According to r2SCAN, Be on Si's site in alpha-Si3N4 (P31c) (on the 6c site with 4 N neighbours at a mean 1.73 Å) has a dNN(Be–N) at q = 0 of 1.70 Å, a displacement of Be from the lattice site in charge state 0 of 0.02 Å, a dNN(Be–N) at q = -1 of 1.71 Å, a displacement of Be from the lattice site in charge state -1 of 0.05 Å, a dNN(Be–N) at q = -2 of 1.72 Å and a displacement of Be from the lattice site in charge state -2 of 0.01 Å.